First-principles data

reaction CH2CNC* + O* → CHCNC* + OH* on the Ru(10-15) surface by r2SCAN+rVV10//rev-vdW-DF2 (remark: the same calculation in rev-vdW-DF2 missed its lab check) → reaction barrier referenced to the separately adsorbed reactants 2.15 eV
CCHCHCHCHCC* + O* -> CCCHCHCHCC* + OH* on Mo (110) by rev-vdW-DF2 (remark: this method missed its lab check) → reaction barrier referenced to the separately adsorbed reactants 2.00 eV
the reaction CH2CCCHCHCH* + O* → CH2CCCHCHC* + OH* on Rh(211) by optB88-vdW//rev-vdW-DF2 (remark: the same calculation in rev-vdW-DF2 missed its lab check) → reaction barrier referenced to the separately adsorbed reactants 1.23 eV